DFT results

| Crystal | Space group | Method | Remark | Mixing energy relative to Pb and Zn in the Fm-3m structure [meV atom⁻¹] |
|---|---|---|---|---|
| PbZn3 | Pm-3m, #221 | DFT (r2SCAN) | doubtful: it includes the strain energy of another functional's geometry | 243.9 |